First-principles data

1. 180° domain wall of (100) orientation in Hf0.5Zr0.5O2 in its polar orthorhombic Pca2_1 structure, with the tetragonal pattern reversed and the polar layers in register, cations ordered in planes that alternate along c, at -1% biaxial strain across the polar axis: r²SCAN+rVV10 (remark: not checked against measurements; the cell's two walls differ; the functionals may have ended in unlike forms of the wall) γDW 219.6 mJ/m²